Calculated properties

Calculations on ordered ZnCuSn1.5Si0.5P4 (C2) with WC yield a mean density of states in a window of roughly ±0.4 eV centred on E_F of 0.366 states/eV per atom.

With PBEsol, we obtain for neutral V_{Cu} in CuZnRhO4 (Imma) (28-atom cell) a mean density of states in a window of roughly ±0.4 eV centred on E_F of 0.621 states/eV per atom.

With r2SCAN+rVV10, we obtain for As_{Te} (site 2 of 4) in W3VS4Te4 (P3m1) (1 in 16) a mean density of states in a window of roughly ±0.4 eV centred on E_F of 0.174 states/eV per atom, a spin polarization ratio near the Fermi energy of -26.61 %, a total magnetic moment per cell of 4.763 Bohr magnetons and a largest on-site spin moment of 1.161 Bohr magnetons.

With WC, we obtain for a neutral Ir interstitial in IrGe4 (C2/c) (30-atom cell) (remark: doubtful: the cells may differ in a second way, such as a distortion that only some of them made, so their differences needn't come from the stated change) a mean density of states in a window of roughly ±0.4 eV centred on E_F of 0.256 states/eV per atom.

Calculations on a neutral Ni vacancy in Ni2AuZn (P4/mmm) (32-atom cell) with PBEsol yield a mean density of states in a window of roughly ±0.4 eV centred on E_F of 1.028 states/eV per atom, a spin polarization ratio near the Fermi energy of -22.69 %, a total magnetic moment per cell of 3.239 Bohr magnetons and a largest on-site spin moment of 0.341 Bohr magnetons.

With r2SCAN+rVV10, we obtain for Nb2RuCo3 (P63/mmc) a mean density of states in a window of roughly ±0.4 eV centred on E_F of 1.141 states/eV per atom, a spin polarization ratio near the Fermi energy of -14.58 % and a largest on-site spin moment of 1.568 Bohr magnetons.

With HSE06+D3(BJ), we obtain for Hf3ZrTaS10 (P3m1) a mean density of states in a window of roughly ±0.4 eV centred on E_F of 0.171 states/eV per atom.

Calculations on Pd_{Al} in NiAs-type aluminium phosphide (P63/mmc) (1 in 24) with r2SCAN-L yield a mean density of states in a window of roughly ±0.4 eV centred on E_F of 0.161 states/eV per atom.

Calculations on Si_{Ge} (3-fold site) in Ca3Pt2Rh2Ge4 (C2/m) (1 in 12) with PBEsol yield a mean density of states in a window of roughly ±0.4 eV centred on E_F of 0.407 states/eV per atom.

Calculations on As_{Si} (site 2 of 2) in CaPd3Si2 (Imm2) (1 in 12) with HSE06 yield a mean density of states in a window of roughly ±0.4 eV centred on E_F of 0.290 states/eV per atom.

With PBEsol+U, we obtain for W_{Cr} in ScCrO4 (I41/amd) (1 in 6) a mean density of states in a window of roughly ±0.4 eV centred on E_F of 0.126 states/eV per atom, a spin polarization ratio near the Fermi energy of 100 %, a total magnetic moment per cell of 6 Bohr magnetons and a largest on-site spin moment of 1.577 Bohr magnetons.

Calculations on Pt_{Cu} in Sc3Cu3SiGe2 (P31m) (1 in 9) with mBEEF yield a mean density of states in a window of roughly ±0.4 eV centred on E_F of 0.275 states/eV per atom.

Calculations on AuNiSb (F-43m) with rSCAN yield a mean density of states in a window of roughly ±0.4 eV centred on E_F of 0.531 states/eV per atom.

With mBEEF, we obtain for neutral Ga_{i} in Y10Ga3Sb3 (P-62m) (32-atom cell) a mean density of states in a window of roughly ±0.4 eV centred on E_F of 0.707 states/eV per atom.

With mBEEF, we obtain for PtNi2B (Cmcm) a mean density of states in a window of roughly ±0.4 eV centred on E_F of 0.651 states/eV per atom.

Calculations on Ba5LaO6 (C2/m) with r2SCAN yield a mean density of states in a window of roughly ±0.4 eV centred on E_F of 0.193 states/eV per atom.